PBE0-D3(BJ)//ωB97X-D3(BJ) gives the loss of H2O from InH2(OH2) to give InH2 in the gas phase (remark: not checked against measurements) a bond dissociation energy at 0 K of 0.34 eV. B2GP-PLYP-D3(BJ)//ωB97X-D3(BJ) predicts that the gas-phase dissociation nPr → C2H4 + CH3 (parent molecule: propyl radical) (remark: not checked against measurements) has a bond dissociation energy at 0 K of 0.97 eV. r2SCAN-D4//ωB97X-D3(BJ) gives the gas-phase dissociation InF3(thf) → InF3 + THF (thf: tetrahydrofuran) (remark: not checked against measurements) a bond dissociation energy at 0 K of 1.33 eV. CCSD(T)//ωB97X-D3(BJ) predicts that the gas-phase dissociation GeOCl → GeCl + O (remark: not checked against measurements) has a bond dissociation energy at 0 K of 4.07 eV. CCSD(T)//ωB97X-D3(BJ) predicts that the loss of NCO from SbH2(NCO) to give SbH2 in the gas phase (remark: not checked against measurements) has a bond dissociation energy at 0 K of 3.20 eV. r2SCAN-D4//ωB97X-D3(BJ) predicts that the gas-phase dissociation EtPO3H2 → PO(OH)2 + C2H5 (parent molecule: ethylphosphonic acid) (remark: not checked against measurements) has a bond dissociation energy at 0 K of 3.48 eV. B2GP-PLYP-D3(BJ)//ωB97X-D3(BJ) predicts that the gas-phase dissociation BMe(OEt) → BMe + OEt (remark: not checked against measurements; a structure keeps a stray imaginary mode) has a bond dissociation energy at 0 K of 4.76 eV. r2SCAN-D4//ωB97X-D3(BJ) gives the gas-phase dissociation SiH2(OSiMe3) → SiH2 + OSiMe3 (remark: not checked against measurements) a bond dissociation energy at 0 K of 4.64 eV. PBE0-D3(BJ)//ωB97X-D3(BJ) gives the loss of OH from SnH2(OH) to give SnH2 in the gas phase (remark: not checked against measurements) a bond dissociation energy at 0 K of 2.72 eV. ωB97M-V//ωB97X-D3(BJ) gives the loss of NH2 from Sc(NH2)3 to give Sc(NH2)2 in the gas phase (remark: not checked against measurements) a bond dissociation energy at 0 K of 4.39 eV. ωB97M-V//ωB97X-D3(BJ) predicts that the gas-phase dissociation BEt2 → BEt + C2H5 (remark: not checked against measurements) has a bond dissociation energy at 0 K of 3.00 eV. r2SCAN-D4//ωB97X-D3(BJ) predicts that the gas-phase dissociation Sc(MeCp)3 → Sc(MeCp)2 + MeCp (remark: not checked against measurements) has a bond dissociation energy at 0 K of 2.88 eV. B2GP-PLYP-D3(BJ)//ωB97X-D3(BJ) predicts that the gas-phase dissociation AsO(OH) → AsO + OH (remark: not checked against measurements) has a bond dissociation energy at 0 K of 3.88 eV. ωB97M-V//ωB97X-D3(BJ) predicts that the gas-phase dissociation LaCl2(SH) → LaCl2 + SH (remark: not checked against measurements) has a bond dissociation energy at 0 K of 4.05 eV. B2GP-PLYP-D3(BJ)//ωB97X-D3(BJ) gives the gas-phase dissociation tBu-dad → (CH3)3CNCHCNC(CH3)3 + H (parent molecule: 1,4-di-tert-butyl-1,4-diazabutadiene) (remark: not checked against measurements) a bond dissociation energy at 0 K of 3.98 eV. PBE0-D3(BJ)//ωB97X-D3(BJ) predicts that NHF2 → NF2 + H (gas phase) (remark: not checked against measurements) has a bond dissociation energy at 0 K of 2.91 eV. PBE0-D3(BJ)//ωB97X-D3(BJ) predicts that the loss of C2H4 from Ni(C2H4)(CO)2 to give Ni(CO)2 in the gas phase (remark: not checked against measurements) has a bond dissociation energy at 0 K of 1.46 eV. r2SCAN-D4//ωB97X-D3(BJ) gives InH2(NH2) → InH(NH2) + H (gas phase) (remark: not checked against measurements) a bond dissociation energy at 0 K of 2.94 eV. PBE0-D3(BJ)//ωB97X-D3(BJ) predicts that the gas-phase dissociation Pt(O2CH)2 → Pt(O2CH) + O2CH (remark: not checked against measurements) has a bond dissociation energy at 0 K of 4.58 eV. r2SCAN-D4//ωB97X-D3(BJ) gives the gas-phase dissociation ScCl3(SMe2) → ScCl3 + Me2S (remark: not checked against measurements) a bond dissociation energy at 0 K of 1.36 eV. B2GP-PLYP-D3(BJ)//ωB97X-D3(BJ) gives the gas-phase dissociation MgEt(OH) → MgEt + OH (remark: not checked against measurements) a bond dissociation energy at 0 K of 4.68 eV. B2GP-PLYP-D3(BJ)//ωB97X-D3(BJ) gives the loss of SH from SeH(SH) to give SeH in the gas phase (remark: not checked against measurements) a bond dissociation energy at 0 K of 2.27 eV. CCSD(T)//ωB97X-D3(BJ) predicts that the gas-phase dissociation SiMeCl3 → SiCl3 + CH3 (remark: not checked against measurements) has a bond dissociation energy at 0 K of 4.02 eV. r2SCAN-D4//ωB97X-D3(BJ) gives the gas-phase dissociation PhNO2 → Ph + NO2 (parent molecule: nitrobenzene) (remark: not checked against measurements) a bond dissociation energy at 0 K of 2.85 eV. PBE0-D3(BJ)//ωB97X-D3(BJ) gives GeH2Br2 → GeH2Br + Br (gas phase) (remark: not checked against measurements) a bond dissociation energy at 0 K of 3.42 eV. B2GP-PLYP-D3(BJ)//ωB97X-D3(BJ) predicts that ScOF → ScO + F (gas phase) (remark: not checked against measurements) has a bond dissociation energy at 0 K of 5.96 eV. ωB97M-V//ωB97X-D3(BJ) predicts that the loss of AsH3 from InCl(AsH3) to give InCl in the gas phase (remark: not checked against measurements) has a bond dissociation energy at 0 K of 0.14 eV. PBE0-D3(BJ)//ωB97X-D3(BJ) gives the loss of CO from RuCl(CO)4 to give RuCl(CO)3 in the gas phase (remark: not checked against measurements) a bond dissociation energy at 0 K of 1.14 eV. B2GP-PLYP-D3(BJ)//ωB97X-D3(BJ) predicts that the loss of OH from SnH(OH)3 to give SnH(OH)2 in the gas phase (remark: not checked against measurements) has a bond dissociation energy at 0 K of 3.89 eV. PBE0-D3(BJ)//ωB97X-D3(BJ) predicts that the gas-phase dissociation Pd(hfac) → Pd + hfac (hfac: hexafluoroacetylacetonato) (remark: not checked against measurements) has a bond dissociation energy at 0 K of 3.03 eV. PBE0-D3(BJ)//ωB97X-D3(BJ) gives CH3CHF2 → CHF2CH2 + H (gas phase) (parent molecule: 1,1-difluoroethane) (remark: not checked against measurements) a bond dissociation energy at 0 K of 4.30 eV. PBE0-D3(BJ)//ωB97X-D3(BJ) predicts that C2F5Cl → C2F5 + Cl (gas phase) (parent molecule: chloropentafluoroethane) (remark: not checked against measurements) has a bond dissociation energy at 0 K of 3.51 eV.